Task: estimate the DFT-HSE06 result for Mg on Al's site next to Ti on Al's site in wurtzite AlN in P63mc (charge -1, spin 1/2, about Cs symmetry, nucleus: N with 2 Al at 1.84 Å, 1 Ti at 1.90 Å and 1 Mg at 2.07 Å, 1.9 Å from the atom with the most spin).
Answer: nitrogen-14 hyperfine interaction tensor eigenvalue closest to zero -3.11 MHz, ¹⁴N principal hyperfine coupling constant (middle by magnitude) -3.15 MHz, ¹⁴N hyperfine A-tensor eigenvalue with the largest absolute value -4.55 MHz and core-polarization correction to the ¹⁴N Fermi-contact hyperfine coupling 1.14 MHz

Q: What does DFT-HSE06 give for Hg on Si's site in β-Si3N4 in P63/m (charge 0, spin 1, about Cs symmetry, nucleus: N with 2 Si at 1.65 to 1.67 Å and 1 Hg at 2.04 Å, 3.45 Å from the atom with the most spin, mean of 2 alike)?
A: The nitrogen-14 hyperfine interaction tensor eigenvalue closest to zero is 0.03 MHz, the ¹⁴N principal hyperfine coupling constant (middle by magnitude) is -0.27 MHz, the ¹⁴N hyperfine A-tensor eigenvalue with the largest absolute value is 6.48 MHz and the core-polarization correction to the ¹⁴N Fermi-contact hyperfine coupling is -2.19 MHz.

Q: What does DFT-HSE06 give for the C_B-V_B complex in c-BN (charge -1, spin 1/2, about Cs symmetry, nucleus: N with 4 B at 1.56 to 1.59 Å, 2.44 Å from the atom with the most spin, mean of 2 alike)?
A: The nitrogen-14 hyperfine interaction tensor eigenvalue closest to zero is 5.51 MHz, the ¹⁴N principal hyperfine coupling constant (middle by magnitude) is 5.58 MHz, the ¹⁴N hyperfine A-tensor eigenvalue with the largest absolute value is 13.3 MHz and the core-polarization correction to the ¹⁴N Fermi-contact hyperfine coupling is -2.33 MHz.

Task: estimate the DFT-HSE06 result for the N_O-Ti_Hf complex in monoclinic HfO2 (charge 0, spin 1/2, on the O site with 3 Hf at a mean 2.08 Å, about C1 symmetry, nucleus: N with 1 Ti at 1.95 Å and 2 Hf at 2.16 to 2.22 Å, part of the defect and with the most spin) (remark: this charge is never the stable one).
Answer: nitrogen-14 hyperfine interaction tensor eigenvalue closest to zero -17.0 MHz, ¹⁴N principal hyperfine coupling constant (middle by magnitude) -17.3 MHz, ¹⁴N hyperfine A-tensor eigenvalue with the largest absolute value 91.7 MHz and core-polarization correction to the ¹⁴N Fermi-contact hyperfine coupling -37.7 MHz